Computed values

Crystal & Space group & System & Theory & Computed smallest direct gap [eV] \\
\hline
CaBaS$_2$(11$\bar{2}$0) & R$\bar{3}$m & t$_{film}$ = 4.2 Å & WC & 2.863 \\
HfZrS4 & P21/c & - & HSE06@PBE & 1.335 \\
SnZnSe$_2$ & R3m & - & GLLB-SC & 1.163 \\
maslovite (PtBiTe) & - & (001) surface, t$_{film}$ = 6.8 Å & optB88-vdW & 0.199 \\